Computed values

We ran a mean-field microkinetic model on rev-vdW-DF2 (worse than guessing on published processes) on Ir-on-Ir(111) thermal ALD with a CpIr(ethylene)2 half-cycle followed by the NH₃ half-cycle (doses: 10 Pa for 2 s then 100 Pa for 10 s, with 5 s purges) (remark: this model missed its lab check; the model has no sink for the precursor's carbon, so any that stays limits growth; no growth of Ir, with solid C favoured; that may be false, as this functional puts deposition too far uphill) and found that its net growth per cycle (GPC) of Ir at 100 °C is 0.00 atoms/nm², its net growth per cycle (GPC) of Ir at 200 °C is 0.00 atoms/nm² and its net growth per cycle (GPC) of Ir at 300 °C is 0.00 atoms/nm².
When an In atom (bonded to 5 O at 2.08 to 2.26 Å) in amorphous indium gallium oxide with an atomic In:Ga ratio of 1:1 (non-defective cell, melt-quench realization 2) is calculated with r²SCAN with semicore states (remark: such values missed their lab check, which had only other elements; a learned potential made the glass), the ¹¹⁵In NMR quadrupolar coupling parameter C_Q is 209 MHz.
We ran rev-vdW-DF2 on the reaction CHNH* → HCN* + H* on Si-terminated TaSi2(10-12) (remark: this method missed its lab check; the surface itself rearranges) and found that its E_a from the adsorbed reactant is 1.08 eV.
When the reaction Si-H* + RuCpEt(CO)2 → Si-Et* + RuH(C5H5)(CO)2 (RuCpEt(CO)2 = dicarbonyl(cyclopentadienyl)(ethyl)ruthenium) on H-passivated Si(100)-2×1 with each dimer atom bonded to one H (1.18 nm² slab cell, gas phase at 10 Pa) is calculated with transition-state theory on HSE06-D3(BJ)//r²SCAN+rVV10 (remark: r2SCAN+rVV10 missed its lab check on sticking probabilities; a lower path may exist; with estimated vibrations), the log10 k_fwd (k_fwd in s⁻¹, adsorbed reactant) at 250 °C is -7.8.
We ran r²SCAN+rVV10 on Ga-doped tetragonal (P42/nmc) ZrO₂ with Ga on 6.25% of cation sites and compensating vacancies on 1.56% of O sites (film constrained in plane to the (001) net of the polar phase, biaxially strained by -3%, own lowest-energy orientation, alloy modeled by one Zr₃₀Ga₂O₆₃ SQS) and found that its effective coordination number of Ga is 4.0, its average bond length of Ga is 1.875 Å, its effective coordination number of Zr is 6.5, its average bond length of Zr is 2.131 Å, its effective coordination number of O is 3.2 and its average bond length of O is 2.113 Å.
When Cl on O's site in amorphous Ga-Zn oxide (Ga:Zn = 1:5) (Fermi level at the conduction band minimum, against ½Cl2 and ½O2) is calculated with DD-PBE0 (remark: a learned potential made the glass; not checked against measurements), the standard deviation of the defect formation energy across sites (q = +1) is 0.66 eV.
We ran scalar-relativistic Hartree-Fock on a pair of neutral B and Pd atoms in vacuum (energies in the center-of-mass system, classical scattering by the repulsive branch of the lowest state identified) (remark: not checked against measurements) and found that its σ_m at 100 eV is 2.28 Å², its σ_m at 300 eV is 1.37 Å², its σ_m at 1000 eV is 0.631 Å² and its σ_m at 3000 eV is 0.273 Å².
We ran scalar-relativistic ωB97M-V on a pair of neutral N and Si atoms in vacuum (head-on approach along the lowest potential curve found, at the stated c.m. energy) (remark: not checked against measurements; the basis may hold a barely bound electron too tightly) and found that its classical turning point at 3000 eV is 0.1746 Å.